{"compound": "pyrite-type PbO2", "space_group": "Pa-3, No. 205", "system": "(001)-oriented surface, 5.4 Å film", "method": "PBEsol", "γ_surf [J m⁻²]": 0.96}